DFT results

1. Pd8Ga2Se (#12): r2SCAN average interband dielectric loss factor ε″ over the 800–2500 nm band 35
2. La2TiAu3Ge4 (#115): r2SCAN mass density 9.54 g/cm3